With r2SCAN, we obtain for tetragonal Sr2PtTiO6 (#87) (remark: without LO-TO splitting) a top zone-centre optical mode of 806 cm^-1. With r2SCAN+rVV10, we obtain for rhombohedral KNaGa2H8 (#166) a ΔE_f of -0.22 eV/atom. With HSE06, we obtain for Ba2CaMoO6 (Fm-3m) a magnetic moment per atom of 0.00 Bohr magnetons per atom. With r2SCAN, of the electrons alone, at long wavelengths, we obtain for orthorhombic RbTaO3 (rubidium tantalate) (#38) a real part of the refractive index of 2.187 and a Δn of 0.085.